DFT results

Formula, Space group, Functional, net magnetic moment μ [μ_B/atom]
Ce6GeMg23, "Fm-3m, no. 225", r²SCAN, 0.1
Ca6MnO8, Fm-3m, r2SCAN+U, 0.0
RbK2AmV2O8, P-3m1, r²SCAN, 0.4
CrCo2Pt, P4/mmm, r²SCAN, 0.0